Computed values

compound; space group; case; method; remark; result
hexagonal ScAl2N3; #187; Hg_Al defect (site 1 of 3), 1-in-12 replacement; B3PW91; -; "computed widest DOS gap near the Fermi level E_F 1.879 eV; computed E_LUMO − E_HOMO 1.434 eV; cell spin magnetic moment 1 μB; highest spin magnetic moment among all atomic sites 0.167 μB"
La2Cu6P3; P31m; neutral La interstitial, 33-atom cell; DFT (LDA); -; D(E) averaged from about 0.4 eV below to about 0.4 eV above E_F 0.327 states/eV per atom
tetragonal Y4InSe3; #139; -; DFT (r2SCAN); -; D(E) averaged from about 0.4 eV below to about 0.4 eV above E_F 0.298 states/eV per atom
hexagonal Ti2Cu3Al; #194; neutral Vac_Al defect, 36-atom supercell, referenced to the pure elements; SOGGA; doubtful: it includes the strain energy of another functional's geometry; formation enthalpy 3.20 eV
orthorhombic CrMoC; #46; -; DFT (r2SCAN); -; "D(E) averaged from about 0.4 eV below to about 0.4 eV above E_F 0.746 states/eV per atom; mixing energy relative to Cr2C and Mo2C in the I4/mcm structure 66.46 meV per atom"
rhombohedral Sc2Te3(11-20) surface; #148; 7.0-Å-thick slab; DFT (r2SCAN); -; computed band gap 1.27 eV
Ca4In2O; I41/amd; -; SevenNet-0 (machine-learned potential); doubtful: it relaxed to a cell whose proportions differ from the given one's by over 8%; minimum optical phonon frequency ω_min at the Γ point (imaginary modes negative) 41.51 cm-1
Sn2GeSi; Ama2; (100) surface, 8.5 Å film, hydrogen-capped; optB88-vdW; -; E_vac − E_VBM 4.76 eV
tetragonal BaCdBiF(100) surface; #129; 4.6-Å-thick slab; DFT (r2SCAN); -; computed band gap 0.63 eV
tetragonal LaBi2O4I; #123; neutral Vac_I defect, supercell size: 32 atoms; DFT (PBEsol); -; "computed widest DOS gap near the Fermi level E_F 0.977 eV; computed E_LUMO − E_HOMO 0.000 eV"
rock-salt PbSe; Fm-3m; Pt substituting for Pb, 12.5% Pt; r2SCAN+rVV10; -; "lattice parameter along the a axis 6.094 Å; mean dopant–neighbour distance over the 6 closest atoms 2.868 Å; atomic volume change ΔΩ/Ω_0 -2.274 %"
tetragonal BaSr2AlO4F; #140; -; DD-r2SCANH; -; "computed widest DOS gap near the Fermi level E_F 7.779 eV; computed E_LUMO − E_HOMO 7.779 eV"
tetragonal Mg3IrAu2(110) surface; #123; 11.0-Å-thick slab; DFT (r2SCAN); -; "nearest-neighbor distance averaged over all atoms 2.724 Å; film thickness measured between the outermost atomic centers 9.080 Å; minimum nearest-neighbour distance 2.601 Å"
monoclinic WMo10; #12; -; EAM (force field); -; "G_H 126.5 GPa; polycrystalline Young's modulus (Hill) 328.7 GPa; Poisson's ratio (Hill) 0.299; aggregate compressional wave velocity V_P 6.331 km/s; transverse sound velocity v_t of the polycrystalline aggregate 3.390 km/s; θ_D^el 450.4 K"
monoclinic Zr5NbC6; #12; Si_C defect (site 2 of 2), 1-in-18 replacement; N12; -; D(E) averaged from about 0.4 eV below to about 0.4 eV above E_F 0.233 states/eV per atom
monoclinic NbMoAs2; #7; -; DFT (r2SCAN); -; "lattice parameter along the a axis 4.826 Å; b lattice parameter 4.826 Å; c 6.271 Å; calculated density 8.349 g/cm3; nearest-neighbor distance averaged over all atoms 2.580 Å; cell angle beta (conventional cell) 112.7 °"